Computed values

| compound | space group | case | theory | remark | result |
|---|---|---|---|---|---|
| hexagonal TiPdAl | P6<sub>3</sub>/mmc | (0001) in-plane biaxial strain of +1% | OFR2 | - | electronic density of states near the Fermi level (within about 0.2 eV) 0.710 states/eV per atom; elastic strain energy 2.221 meV per atom; average in-plane stress (tensile positive) 2.705 GPa |
| cubic Mg<sub>6</sub>ZnSi | Pm-3 | - | MS-PBEl | doubtful | electronic density of states near the Fermi level (within about 0.2 eV) 0.310 states/eV per atom |
| rhombohedral Ag<sub>5</sub>Sn | R32 | +3.6% biaxial strain parallel to (10-10), zero out-of-plane strain | HSE12s | doubtful: the k-mesh, or the interpolation on it, may be too coarse | electronic density of states near the Fermi level (within about 0.2 eV) 0.250 states/eV per atom |
| Ir5Pt3 | P4/mmm | at 5 GPa | r²SCAN+SOC | - | electronic density of states near the Fermi level (within about 0.2 eV) 1.212 states/eV per atom |
| infinite-layer CaCuO<sub>2</sub> | - | -0.75% uniaxial deformation along [110] | HSE06 hybrid DFT | - | electronic density of states near the Fermi level (within about 0.2 eV) 0.138 states/eV per atom; elastic strain energy 0.707 meV per atom; σ (uniaxial, tension positive) -2.578 GPa |
| Au2MgZn | P4/mmm | - | PBEsol+SOC | - | electronic density of states near the Fermi level (within about 0.2 eV) 0.248 states/eV per atom |
| monoclinic V<sub>2</sub>MoTe<sub>6</sub> | C2/m | -2.25% [010] uniaxial strain, lateral dimensions fixed | HSE06+D3(BJ) | - | electronic density of states near the Fermi level (within about 0.2 eV) 0.259 states/eV per atom; elastic strain energy 5.444 meV per atom; σ (uniaxial, tension positive) -3.379 GPa |
| cubic TiNbV<sub>4</sub> | F-43m | - | MS2 | - | electronic density of states near the Fermi level (within about 0.2 eV) 1.916 states/eV per atom |
| tetragonal MoIrNiZn | I-4m2 | using the TaIrNiZn cell parameters | DFT-LDA | - | electronic density of states near the Fermi level (within about 0.2 eV) 0.857 states/eV per atom; average Fermi velocity 2.313 10⁵ m/s; largest atomic spin magnetic moment 0.000 μ_B |
| cubic LuZrF<sub>6</sub> | Fm-3m | - | r2SCAN meta-GGA | - | electronic density of states near the Fermi level (within about 0.2 eV) 1.167 states/eV per atom |
| hexagonal ScZn<sub>3</sub> | P6<sub>3</sub>/mmc | using the TiZn<sub>3</sub> cell parameters | DFT (PBEsol) | - | electronic density of states near the Fermi level (within about 0.2 eV) 0.490 states/eV per atom |
| Mg2AgZn2Hg | C2/m | +1.5% biaxial strain in the (001) plane | r2SCAN meta-GGA | - | electronic density of states near the Fermi level (within about 0.2 eV) 0.258 states/eV per atom; average in-plane stress (tensile positive) 2.181 GPa |
| tetragonal LaMnCoP<sub>2</sub> | I-4m2 | using the SrMnCoP<sub>2</sub> cell parameters | HSE06 hybrid DFT | - | electronic density of states near the Fermi level (within about 0.2 eV) 0.519 states/eV per atom |
| Ru2Co | P-62m | - | HISS | - | electronic density of states near the Fermi level (within about 0.2 eV) 0.696 states/eV per atom |
| Ti2Se | P4/nmm | on the lattice of Zr2Se | HSE06 hybrid DFT | - | electronic density of states near the Fermi level (within about 0.2 eV) 0.253 states/eV per atom |
| tetragonal IrCu<sub>8</sub> | I4/mmm | +1.5% uniaxial deformation along [110] | BEEF-vdW | - | electronic density of states near the Fermi level (within about 0.2 eV) 0.456 states/eV per atom; elastic strain energy 0.637 meV per atom; σ (uniaxial, tension positive) 0.987 GPa |